PBE+D3(BJ) run on In4TeSSe2 (Cm) (remark: doubtful: the gap is so narrow that the bands may be inverted) finished: electron effective mass m* = 0.06 mₑ
LDA run on PdTa2N3Br3 (Cm, No. 8) finished: electron effective mass m* = 2.02 mₑ